- zircon-type ZrSiO4, W_i: r2SCAN (remark: this charge state isn't settled) nearest-neighbor W-O distance (charge state +3) 2.03 Å
- ZrHfO4 [Cmmm, no. 65], W_i: HSE06 nearest-neighbor W-O distance (charge state 0) 2.13 Å, nearest-neighbor W-O distance (charge state -2) 2.11 Å, nearest-neighbor W-O distance (charge state -4) 2.13 Å